[DFT-r2SCAN] HgCd4Se5 (space group R3m) (remark: doubtful: two programs disagree under PBEsol): κ_L,c(300 K) = 1.324 W/m-K
[DFT-PBEsol] MgZnSn2As4 (space group I-4) (remark: doubtful): κ_L,c(300 K) = 9.607 W/m-K
[DFT-r2SCAN] Mg3BN3 (space group P4/mmm), input space group Pmmm, No. 47 (remark: doubtful: the k-mesh, or the interpolation on it, may be too coarse): κ_L,c(300 K) = 12.89 W/m-K
[DFT-PBEsol] AlBN2 (space group R3m) (remark: doubtful): κ_L,c(300 K) = 34.24 W/m-K